DFT results

According to r²SCAN+rVV10, rhombohedral Sr2NI(10-11) on a tetragonal PtS(110) substrate has a work of separation W_sep of 1.27 J/m2, a shortest film–substrate distance of 1.95 angstrom and an interfacial dipole energy of -2.21 eV.
According to r²SCAN+rVV10, orthorhombic LaRh(001) on a cubic Li2S(111) substrate, lattice match 2 has a shortest film–substrate distance of 2.46 angstrom and an interfacial dipole energy of 1.24 eV.
According to r²SCAN with HSE06 band edges, the Gd3Si5/InAlAs2(001) interface (remark: this method failed a lab check: a barrier's change between two contacts on one III–V crystal; this method failed a lab check: a barrier's change between two nitrides or other such compounds on Si or Ge; 4f levels left out) has an electron injection barrier of 0.364 eV and a hole injection barrier of 0.996 eV.
At the r²SCAN+rVV10 level, cubic CaF2(111) on a trigonal La2O3(0001) substrate shows a work of separation W_sep of 1.46 J/m2, a shortest film–substrate distance of 2.43 angstrom and an interfacial dipole energy of 0.601 eV.